First-principles data

surface obtained by adding 12.6 Cl atoms per nm² to bare Al(100), recoil ejection of AlCl from the surface, kick along the outward normal to the group fragment of 1 Al and 1 Cl as a whole with ligands that it shared with its neighbours, which has 4 Al-Al and 1 Cl-Al bonds to the surface and whose Al lies 3.74 Å below the highest atom, 1.27 nm² cell at 0 K, one trajectory after a recoil of 5.922 eV by r2SCAN molecular dynamics => force pulling the fragment of 1 Al and 1 Cl back (at 13.66 fs) 2.43 eV/Å, force pulling the fragment of 1 Al and 1 Cl back (at 27.33 fs) 1.88 eV/Å, force pulling the fragment of 1 Al and 1 Cl back (at 40.22 fs) 1.20 eV/Å, force pulling the fragment of 1 Al and 1 Cl back (at 59.1 fs) 0.76 eV/Å, force pulling the fragment of 1 Al and 1 Cl back (at 74.43 fs) 0.54 eV/Å, force pulling the fragment of 1 Al and 1 Cl back (at 94.52 fs) 0.65 eV/Å